Formula	Space group	Case	Theory	Remark	Result
β-Si₃N₄(0001) (NH₂: 6.0 nm⁻², NH: 6.0 nm⁻²)	-	gain peak (mostly the antisymmetric N-H stretch of weakly hydrogen-bonded NH2 bonded to Hf and Si; the higher in wavenumber of 2 such) in the infrared difference spectrum (after less before, reacting groups only, field normal to the surface, 20 cm-1 line width) of the step N-HfCl2(NH2)* + NH3 → N-HfCl(NH2)2* + HCl (earlier: HfCl4 binds at N-H and loses Cl as HCl, then NH3 replaces the grafted group's Cl with NH2, releasing HCl), 1.5 nm² cell	r2SCAN+rVV10	not checked against measurements; the product may have lower forms	height-matched single-line IR intensity gained per simulation cell 5.2 km/mol
alpha-quartz SiO2	P3221	S on O's site next to interstitial F, charge 0, spin 1/2, about C1 symmetry, nucleus: O with 2 Si at 1.61 Å, 3.26 Å from the atom with the most spin	HSE06	-	¹⁷O A-tensor eigenvalue of smallest magnitude -2.29 MHz; intermediate-magnitude principal value of the ¹⁷O hyperfine tensor -2.31 MHz; ¹⁷O principal hyperfine coupling constant (largest in magnitude) -5.53 MHz; core contribution to the ¹⁷O Fermi contact term 0.63 MHz
2-atom Ir cluster on hydroxylated monoclinic HfO₂(1̄11), with 2.3 terminal OH and 2.3 bridging OH per nm²	-	lowest form found, including any reaction with the surface	r2SCAN+rVV10	this method missed its lab check; it reacts with the surface, and a lower structure may well be missing	E_b = [n E_adatom/slab − E_cluster/slab − (n − 1) E_slab]/n 0.31 eV; excess energy per atom relative to the bulk metal 3.08 eV
diffusion of the pair of substitutional S and a vacancy on Ni sites along the coincidence interface of NiAl(110) with Ru(0001)	-	matched at 8:15 surface cells, rotated by 30°, Ru strained by -0.2% and -2.2%	RPBE	the same calculation in r2SCAN missed its lab check; an idealized interface; a path might leave an antisite behind; a lower path may exist	migration barrier along [001] 3.07 eV
F-43m CdTe host with antimony incorporated at 1.56% of the tellurium lattice positions (2.3×10²⁰ cm⁻³)	-	periodic array of neutral dopants, at the undoped r2SCAN+rVV10 lattice, no spin-orbit coupling	r2SCAN	not checked against measurements; its carriers are neither clearly free nor bound; the valence band edge is ill-defined	change in energy with doping of the lowest level arising from valence band edge splitting -0.168 eV; weight of the lowest split VBM level in the spectral function 26 %; valence band edge shift due to doping (second split component from the bottom) 0.111 eV; spectral weight carried by the second-lowest component of the split valence band maximum 73 %
elementary step HCOOH(ad) → COOH(ad) + H(ad) on acac-modified Ru(101̄5) (ligand density 1.8 nm⁻²)	-	1.69 nm² cell, acac: acetylacetonate	RPBE//rev-vdW-DF2	the saddle is mainly another motion than the bond's breaking	reaction barrier measured from the adsorbed reactant 0.10 eV; reverse activation energy relative to the separately adsorbed products 0.93 eV
hydroxylated α-Al₂O₃(0001) surface bearing 15.3 bridging OH per nm²	-	reaction O-H* + GeF4 → O-GeF3* + HF (first ligand exchange), 1.37 nm² cell	r2SCAN+rVV10	-	pre-reaction HOMO level of the slab relative to E_vac -5.57 eV; energy of the slab's lowest unoccupied state relative to the vacuum level before reaction -0.60 eV; slab HOMO energy vs. vacuum after reaction (any gas-phase product removed) -6.43 eV; energy of the slab's lowest unoccupied state relative to the vacuum level after reaction and removal of any gas-phase product -1.93 eV
hexagonal La₂O₃	P3̄m1, no. 164	nearest-neighbor Si_La–Hᵢ pair, charge +1, spin 1/2, about C1 symmetry, nucleus: O with 4 La at 2.32 to 2.43 Å, 4.6 Å from the atom with the most spin	HSE06	this charge is never the stable one; probably depends on the cell's size	¹⁷O A-tensor eigenvalue of smallest magnitude 1.55 MHz; intermediate-magnitude principal value of the ¹⁷O hyperfine tensor 1.83 MHz; ¹⁷O principal hyperfine coupling constant (largest in magnitude) -11.0 MHz; core contribution to the ¹⁷O Fermi contact term 2.99 MHz